Computed values

DFT-r2SCAN predicts that Sc2FePt3Si4 (P-4m2, tetragonal) has a formation enthalpy of -0.91 eV/atom.